{"compound": "InAl3P4", "space_group": "P-43m", "system": "Ge on Al's site, an ordered alloy", "method": "HSE06", "nearest-neighbour Ge–P distance, charge state +1 [Å]": 2.36, "displacement of Ge from the lattice site in charge state +1 [Å]": 0.01}